DFT results

SevenNet-0 (machine-learned potential) predicts that the O_i^0 defect in Zr3C2Si (space group P6_3/mmc) (36-atom cell, from the pure elements) has an E_f of -2.73 eV.
DFT-PBEsol gives a neutral Au-on-La antisite (site 1 of 3) in La5Rh2Au (space group Fmmm) (32-atom cell, from the pure elements) an E_f of -1.41 eV.
DFT-HSE06 gives a neutral Cu-on-S antisite in CuHgSI (space group Pna21) (32-atom cell, from the pure elements) (remark: doubtful: it includes the strain energy of another functional's geometry) an E_f of 2.03 eV.
PET-OMat-S (machine-learned potential) gives the V_Mn^0 defect in MnFe3Ni4 (space group P2/m) (32-atom cell, from the pure elements) an E_f of 1.42 eV.
DFT (LDA) predicts that a neutral Cu-on-Si antisite in Zr2Cu2GeSiSb2 (space group P-4m2) (32-atom cell, from the pure elements) (remark: doubtful: it includes the strain energy of another functional's geometry) has an E_f of 1.03 eV.
PET-OMat-S (machine-learned potential) predicts that the H_i^0 defect in yttrium monocarbide (space group C2/m) (24-atom cell, C-rich) has an E_f of -0.88 eV.
DFT-PBEsol gives the V_Hg^0 defect in SrHgSn (space group Cmc2_1) (24-atom cell, from the pure elements) an E_f of 1.29 eV.
MACE-MPA-0 (machine-learned potential) predicts that the V_W^0 defect (site 2 of 3) in TaW5Mo4 (space group P4/mmm) (40-atom cell, from the pure elements) has an E_f of 3.12 eV.
MS0 predicts that the V_Zn^0 defect (site 2 of 7) in MgZn7S7Se (space group P3m1) (48-atom cell, from the pure elements) (remark: doubtful: it includes the strain energy of another functional's geometry) has an E_f of 4.16 eV.
DFT-HSE06 predicts that a neutral B vacancy (site 1 of 3) in Al2B5N7 (space group Cm) (42-atom cell, from the pure elements) (remark: doubtful: it includes the strain energy of another functional's geometry) has an E_f of 7.72 eV.
MACE-MPA-0 (machine-learned potential) gives a neutral H interstitial in Ta3Ti2VC6 (space group P-1) (24-atom cell, from the pure elements) an E_f of 0.89 eV.
PET-OMAD-S (machine-learned potential) gives the Zr_i^0 defect in Zr4GaSi (space group I422) (24-atom cell, from the pure elements) (remark: doubtful) an E_f of 4.74 eV.
r2SCAN+D3(BJ)-ATM gives the Vac_F^0 defect in AgVF6 (space group R-3) (32-atom cell, from the pure elements) an E_f of 2.94 eV.
DFT-r2SCAN gives the Sb_i^0 defect in In2GaSb3 (space group Cm) (30-atom cell, from the pure elements) (remark: doubtful) an E_f of 2.51 eV.
optB88-vdW predicts that a neutral Zr vacancy (site 1 of 2) in Zr3Pd12In (space group P4/mmm) (32-atom cell, from the pure elements) (remark: doubtful: it includes the strain energy of another functional's geometry) has an E_f of 4.36 eV.
DFT-HSE06 predicts that the V_As^0 defect (site 1 of 3) in In6GaP4As3 (space group Cm) (28-atom cell, from the pure elements) (remark: doubtful: it includes the strain energy of another functional's geometry) has an E_f of 3.16 eV.
MACE-MPA-0 (machine-learned potential) gives a neutral Ni-on-Rh antisite in Mg3Rh2NiIn3 (space group P-62m) (27-atom cell, from the pure elements) an E_f of 0.74 eV.
DFT-PBEsol predicts that a neutral S vacancy (site 2 of 4) in Mg2Zn3S4Se (space group Cm) (30-atom cell, from the pure elements) (remark: doubtful: it relaxed to a cell whose proportions differ from the given one's by over 8%) has an E_f of 3.76 eV.
PBEsol+D3(BJ) gives the O_i^0 defect in Ba3Ca3As2P4 (space group P-62m) (36-atom cell, from the pure elements) (remark: doubtful: it includes the strain energy of another functional's geometry) an E_f of -3.68 eV.
DFT-r2SCAN predicts that the Zn_i^0 defect in Cd5ZnS5Te (space group P3m1) (36-atom cell, from the pure elements) has an E_f of 1.70 eV.
DFT-PBEsol predicts that the V_Sc^0 defect (8-fold site) in Sc3HfCo4 (space group Pmmm) (32-atom cell, from the pure elements) has an E_f of 3.41 eV.
r2SCAN+D3(BJ) predicts that the S_Hf^0 defect in HfNbPtS6 (space group P3m1) (36-atom cell, from the pure elements) has an E_f of 7.09 eV.
rev-vdW-DF2 predicts that the Si_Ga^0 defect in Ga2Si2O7 (space group C2/m) (33-atom cell, from the pure elements) (remark: doubtful: it includes the strain energy of another functional's geometry) has an E_f of -0.15 eV.
DFT-PBEsol predicts that a neutral Mg-on-Cd antisite (site 2 of 2) in Mg3Cd2Zn3S8 (space group Pm) (32-atom cell, from the pure elements) has an E_f of -1.62 eV.
DFT-r2SCAN predicts that the Mg_In^0 defect in Mg7In2 (space group P-31m) (27-atom cell, In-rich) has an E_f of 0.16 eV.
DFT-HSE06 gives the H_i^0 defect in Cd7S6Se (space group R3m) (42-atom cell, from the pure elements) (remark: doubtful: it includes the strain energy of another functional's geometry) an E_f of 2.03 eV.
LAK gives the Mg_Ru^0 defect in MgTaRu2 (space group Fm-3m) (32-atom cell, from the pure elements) (remark: doubtful: it includes the strain energy of another functional's geometry) an E_f of 1.22 eV.
DFT-PBEsol predicts that the V_Cu^0 defect in CaCuIn4 (space group P2_1/m) (24-atom cell, from the pure elements) has an E_f of 0.29 eV.
AM05 gives the V_La^0 defect in C15b MgLaNi4 (24-atom cell, from the pure elements) (remark: doubtful: it includes the strain energy of another functional's geometry) an E_f of 3.13 eV.
DFT (LDA) gives the V_Y^0 defect in Na2YScSe4 (space group P2/m) (32-atom cell, from the pure elements) (remark: doubtful: it includes the strain energy of another functional's geometry) an E_f of 8.48 eV.
DFT-PBEsol gives a neutral Nb vacancy (next to 13 Nb and 1 V) in Nb7V (space group I4/mmm) (32-atom cell, V-rich) an E_f of 2.78 eV.
DFT-PBEsol predicts that the V_Ni^0 defect (site 2 of 5) in Fe3Co2Pt2Ni5 (space group Pmm2) (48-atom cell, from the pure elements) has an E_f of 1.97 eV.